First-principles data

compound	space group	system	functional	remark	result
W	Im-3m	substitutional Pd (W site) at the 1/2⟨111⟩ dislocation of edge character, b = 1/2⟨111⟩, line direction ⟨112⟩, slip plane (110), defect spacing of 7.7 Å along the line	r2SCAN on PBEsol geometries	this method missed its lab check	defect–dislocation interaction energy, with attraction counted as positive 1.43 eV
gaseous AsF3⁺	-	doublet, cation of: arsenic trifluoride	ωB97X-D3(BJ)	-	ZPVE 0.201 eV
hydroxylated α-Al2O3(0001), with 15.3 bridging OH per nm²	-	F atom (in F3Sn; bonded to Sn; accepting an H bond from O; one of 3 alike) of reacted SnF4 (split into F3HOSn (with OH from the slab, on O) and F (on Al)), coverage 0.73 per nm²	HSE06 ΔSCF on r2SCAN+rVV10 geometries	not checked against measurements; other products may be lower	F 1s core-level shift (CLS) from the line of F bound to Sn in gas-phase SnF4 -3.60 eV
amorphous InGaZnO4 (cooled at 270 K/ps)	-	O atom (bonded to 1 Ga and 2 Zn; 3.57 Å from the defect) at an O vacancy (charge 0; the missing O was bonded to 2 In and 1 Zn; nearest metals Zn at 1.7 Å, In at 1.9 Å, In at 2.4 Å, Zn at 2.9 Å and Zn at 3.1 Å)	DFT (r2SCAN)	not checked against measurements; a learned potential made the glass; with the core hole its sign may differ	initial-state contribution to the O 1s binding energy shift from the average over O atoms in the defect-free film -0.16 eV; initial-state ΔBE(O 1s) vs. the same atom without the defect -0.06 eV
MoBr4 adsorbed on the Mo(321) surface	-	-	RPBE//rev-vdW-DF2	the same calculation in rev-vdW-DF2 missed its lab check on binding energies	harmonic free energy of adsorption at 10 Pa and 200 °C -2.92 eV; harmonic free energy of adsorption at 10 Pa and 300 °C -2.64 eV; harmonic free energy of adsorption at 10 Pa and 400 °C -2.35 eV
low quartz (SiO2)	-	complex of hafnium at the silicon position and the oxygen vacancy, charge -1, spin 1/2, about C1 symmetry, nucleus: O with 2 Si at 1.59 to 1.68 Å, 3.82 Å from the atom with the most spin	r2SCAN on HSE06 geometries	a lower, rearranged state exists; in a test radical the isotropic part was over 25% off the all-electron value	isotropic hyperfine interaction with the oxygen-17 nucleus -29.9 MHz; axial component of the ¹⁷O hyperfine tensor, (A∥ − A_iso)/2 -2.59 MHz
reaction CH3C(O)OOH + Si(SiH3)3(OSiH3) → CH3COOH + Si(SiH3)2(OSiH3)2 in aqueous solution	-	1 M undissociated species in pure water, implicit solvent only	ωB97M-V/C-PCM//B3LYP-D4	checked against only a few measurements	ΔG_rxn at 25 °C -520.8 kJ/mol
Au	-	substitutional molybdenum dopant	RPBE	the same calculation in PBEsol missed its lab check	elastic dipole P, with Pij = P δij (positive for expansion of the host) -0.6 eV
amorphous SiBCN with 8 at.% H (Si28B24N54C8H10 model)	-	reaction Si-C + H2 → Si-H + H-C of one molecule with one Si-C bond, averaged over 3 representative bonds	r2SCAN on r2SCAN+rVV10 geometries	barely checked against measurements; the glass is a bond-switching model; this glass's gap and easiest reactions may be those of defects; probably about 0.2 eV too low, to judge by coupled cluster on molecules; many such bonds gave no path	saddle-point energy (isolated molecule + pristine glass taken as zero) 3.13 eV; activation energy Ea from the lowest-energy pre-reaction state at the bond 1.53 eV
H interstitial in amorphous In-Ga-Zn-O (In:Ga:Zn = 3:1:1)	-	sample #5 (168 atoms), Fermi level at the CBM, relative to ½H2	HSE06 (relaxed in HSE06)	a learned potential made the glass; the activation energy is too high, to judge by measurements	formation plus migration energy for long-range diffusion, from the lowest-energy site, charge state +1 0.20 eV
a free-standing (101) film of 8 cation layers cut from polar orthorhombic (Pca21) Hf0.5Zr0.5O2	-	polar axis c, Hf and Zr in alternate planes, with 2 H2O taken up on each face and 1 × (H⁺ taken off on the positive face and H⁺ added on the negative face) per 37 Å² cell	r2SCAN+rVV10	not checked against measurements	average bond distance in metal layer 7 counting from the positively polarised surface 2.142 angstrom; average bond distance in metal layer 8 counting from the positively polarised surface 2.124 angstrom
Al(N(CH3)2)3Cl/Al3Ta(110) (Al-terminated)	-	-	RPBE//rev-vdW-DF2	the same calculation in rev-vdW-DF2 missed its lab check	E_form (ref. Al(s), CH4(g), NH3(g), HCl(g), H2(g)) 4.48 eV